DFT results

When LaRe4B4 [P42/n] is calculated with r²SCAN, the density of B p states at the Fermi level is 0.047 per eV per atom of any kind.
When CaLuRu2B4 [P2_1/m] is calculated with r²SCAN, the density of B p states at the Fermi level is 0.161 per eV per atom of any kind.
When LaIr2B2 [Fddd] is calculated with r²SCAN, the density of B p states at the Fermi level is 0.070 per eV per atom of any kind.
When CeCo4B4-type YRh4B4 is calculated with r²SCAN, the density of B p states at the Fermi level is 0.119 per eV per atom of any kind.
When Nb2OsB2 [P4/mnc] is calculated with r²SCAN, the density of B p states at the Fermi level is 0.038 per eV per atom of any kind.
When Ti2InB2 [P-6m2] is calculated with r²SCAN, the density of B p states at the Fermi level is 0.012 per eV per atom of any kind.